When a Pca2_1 HfO₂ (100) slab in vacuum (6 cation layers) (polar axis ∥ c, 2 O_ads (peroxide)/25 Å² on each face) is calculated with r2SCAN+rVV10 (remark: not checked against measurements; the k-mesh can miss a band edge), the ionisation energy (mean of both faces) is 8.00 eV, the electron affinity (mean of both faces) is 4.19 eV and the calculated band gap (counting any surface states) is 3.81 eV.
We ran HSE06 on r2SCAN+rVV10 geometries on a Pca2_1 Hf₀.₅Zr₀.₅O₂ (101) slab in vacuum (8 cation layers) (polar axis c, Hf and Zr in alternate planes, at -1.5% biaxial strain, with 1 × (OH⁻ added on the positive face and H⁺ added on the negative face) per 36 Å² cell) (remark: not checked against measurements; sensitive to the arrangement of H; the k-mesh can miss a band edge) and found that its ionisation energy (polarization's positive face) is 6.94 eV, its ionisation energy (polarization's negative face) is 6.84 eV, its electron affinity (polarization's positive face) is 1.51 eV, its electron affinity (polarization's negative face) is 1.41 eV and its calculated band gap (counting any surface states) is 5.43 eV.
We ran one-shot HSE06 on r2SCAN+rVV10 orbitals and geometries on a free-standing (110) film of 8 cation layers cut from polar orthorhombic (Pca21) ZrO2 (polar axis c, with 5 H2O taken up on each face per 37 Å² cell) (remark: not checked against measurements; some molecules are loosely bound and turn easily; sensitive to the arrangement of H; the k-mesh can miss a band edge) and found that its ionisation energy (mean of both faces) is 6.58 eV, its electron affinity (mean of both faces) is 0.81 eV and its calculated band gap (counting any surface states) is 5.77 eV.